Simulation summary

[r2SCAN] K2Al2Sb2O7 (space group P-3m1), at 300 K: κL along a in a single 100 nm grain = 2.7 W/(m K), b-axis lattice thermal conductivity of a single 100 nm grain = 2.7 W/(m K), intragrain lattice thermal conductivity along c for a grain size of 100 nm = 1.1 W/(m K)
[r2SCAN] ScYGe2O7 (space group C2), at 300 K: κL along a in a single 100 nm grain = 3.0 W/(m K), b-axis lattice thermal conductivity of a single 100 nm grain = 2.1 W/(m K), intragrain lattice thermal conductivity along c for a grain size of 100 nm = 2.6 W/(m K)
[r2SCAN] Ca4LuO(BO3)3 (space group Cm), at 300 K: κL along a in a single 100 nm grain = 1.5 W/(m K)
[r2SCAN] WZrMgO6 (space group P42nm), at 300 K: κL along a in a single 100 nm grain = 2.8 W/(m K), b-axis lattice thermal conductivity of a single 100 nm grain = 2.8 W/(m K), intragrain lattice thermal conductivity along c for a grain size of 100 nm = 2.3 W/(m K)
[r²SCAN+U] CoCaSi4O10 (space group Ccce), at 300 K: κL along a in a single 100 nm grain = 2.2 W/(m K), b-axis lattice thermal conductivity of a single 100 nm grain = 2.2 W/(m K), intragrain lattice thermal conductivity along c for a grain size of 100 nm = 0.99 W/(m K)
[r2SCAN] MgH2Se2O8 (space group P21/c), at 300 K: κL along a in a single 100 nm grain = 2.2 W/(m K), b-axis lattice thermal conductivity of a single 100 nm grain = 2.3 W/(m K), intragrain lattice thermal conductivity along c for a grain size of 100 nm = 1.6 W/(m K)
[r2SCAN] W4Gd2O15 (space group P21/c), at 300 K: κL along a in a single 100 nm grain = 1.2 W/(m K), b-axis lattice thermal conductivity of a single 100 nm grain = 1.1 W/(m K), intragrain lattice thermal conductivity along c for a grain size of 100 nm = 0.93 W/(m K)
[r2SCAN] CaH2P2O7 (space group C2/c), at 600 K: κL along a in a single 100 nm grain = 2.1 W/(m K), b-axis lattice thermal conductivity of a single 100 nm grain = 2.1 W/(m K), intragrain lattice thermal conductivity along c for a grain size of 100 nm = 1.7 W/(m K)